Computed values

## cubic ZrO2 [Fm-3m]
SevenNet-l3i5 (machine-learned potential) results
total-energy difference E − E_Pbcn: 14.89 meV/atom

## A15 Zr3Au [Pm-3n], -2% biaxial strain in the (110) plane
DFT-PBE results
calculated density: 9.476 g/cm3
mean NN distance: 2.814 Å
minimum first-shell coordination distance d_min of Zr: 2.706 Å
d_max from Zr to its first coordination shell: 3.406 Å
strain along the (110) plane normal: 1.915 %